Calculated properties

Calculations on MgNb3 (Pm-3m) with PET-OMAD-S (machine-learned potential) yield a ΔE relative to Pm-3n of 21.22 meV/atom.